| Crystal | Case | Functional | Remark | ⁷¹Ga quadrupolar coupling constant C_Q [MHz] |
|---|---|---|---|---|
| non-crystalline InGaZnO4 | Ga atom (bonded to 4 O; 3.32 Å from the defect) at an O vacancy (charge 0; the missing O was bonded to 1 In, 1 Ga and 2 Zn; nearest metals Zn at 1.5 Å, Ga at 2.0 Å, Zn at 2.3 Å, In at 2.9 Å and Ga at 3.3 Å) | LAK on r²SCAN geometries | such values missed their lab check; a learned potential made the glass | -24.3 |